{"compound": "Mg2Ge3O8", "space_group": "C2/m", "method": "DFT-r2SCAN", "electron effective mass m* [m_0]": 0.34}
{"compound": "Ta2Pb3O8", "space_group": "R-3m", "method": "r2SCAN+rVV10", "electron effective mass m* [m_0]": 1.29}
{"compound": "LaSr2NaTe4", "space_group": "P2/m", "method": "DFT (LDA)", "electron effective mass m* [m_0]": 0.37}
{"compound": "BaSr2CaO4", "space_group": "P4/mmm", "method": "AM05", "electron effective mass m* [m_0]": 0.53}
{"compound": "Ca2SrTe3", "space_group": "P-3m1", "method": "DFT-r2SCAN", "electron effective mass m* [m_0]": 0.36}
{"compound": "TiTlCsCl5Br", "space_group": "Imm2", "method": "r2SCAN+SOC", "remark": "doubtful", "electron effective mass m* [m_0]": 2.57}
{"compound": "TlAg2PBr6", "space_group": "R-3", "method": "optPBE-vdW", "electron effective mass m* [m_0]": 0.69}
{"compound": "KIrSe2", "space_group": "P-3m1", "method": "DFT-PBEsol", "electron effective mass m* [m_0]": 0.35}
{"compound": "BeBa3N2O", "space_group": "P4/mmm", "method": "MS1", "electron effective mass m* [m_0]": 0.53}
{"compound": "PbGeSi2O8", "space_group": "Immm", "method": "DFT-PBEsol", "electron effective mass m* [m_0]": 0.24}
{"compound": "VLiBeO4", "space_group": "I-4", "method": "LDA+U", "electron effective mass m* [m_0]": 3.63}
{"compound": "Cd3SbClI2", "space_group": "Pm", "method": "DFT-r2SCAN", "electron effective mass m* [m_0]": 0.19}
{"compound": "AuNa4IBrCl", "space_group": "P2/m", "method": "WC", "electron effective mass m* [m_0]": 0.33}
{"compound": "ZrLiNO", "space_group": "Pmmn", "method": "TASK", "remark": "doubtful", "electron effective mass m* [m_0]": 0.77}
{"compound": "Zn3CdO4", "space_group": "P-43m", "method": "DFT-r2SCAN", "electron effective mass m* [m_0]": 0.13}
{"compound": "RbCsIn2Se4", "space_group": "P-6m2", "method": "TM", "electron effective mass m* [m_0]": 0.17}
{"compound": "Rb2PdF6", "space_group": "P-3m1", "method": "DFT-r2SCAN", "remark": "doubtful", "electron effective mass m* [m_0]": 4.06}
{"compound": "Bi2O2BrI", "space_group": "P4mm", "method": "DFT (LDA)", "electron effective mass m* [m_0]": 0.35}
{"compound": "Mg4SnS3Se2", "space_group": "Imm2", "method": "DFT-r2SCAN", "electron effective mass m* [m_0]": 0.35}
{"compound": "GaAgSTe", "space_group": "I2_12_12_1", "method": "r2SCAN-L", "electron effective mass m* [m_0]": 0.13}
{"compound": "ZnBeMg2Se4", "space_group": "I-42m", "method": "DFT-PBEsol", "electron effective mass m* [m_0]": 0.17}
{"compound": "CuScBaSe3", "space_group": "Cmcm", "method": "DFT-r2SCAN", "electron effective mass m* [m_0]": 0.68}
{"compound": "Zn4SSe2Te", "space_group": "Pmm2", "method": "DFT-PBEsol", "electron effective mass m* [m_0]": 0.10}
{"compound": "SnIn4O8", "space_group": "C2/m", "method": "r2SCAN+rVV10", "electron effective mass m* [m_0]": 0.23}